DFT (r2SCAN) run on cubic perovskite CsCdF₃ (space group Pm3̄m), -1% equibiaxial strain in (001) finished: strain energy per atom = 1.895 meV/atom, average in-plane normal stress (+ tensile, − compressive) = -1.391 GPa
DFT-PBEsol run on cubic Li₂S finished: Γ-point frequency of the computational cell's topmost phonon branch = 506.8 cm⁻¹
DFT-PBE run on BiAs3Se2Te4, sheet (remark: doubtful) finished: ionization potential = 5.02 eV
MACE-MPA-0 (machine-learned potential) run on wurtzite CdSe (space group P63mc), -3% uniaxial strain along [0001] finished: lowest optical phonon frequency at Γ (imaginary shown as negative) = 33.25 cm⁻¹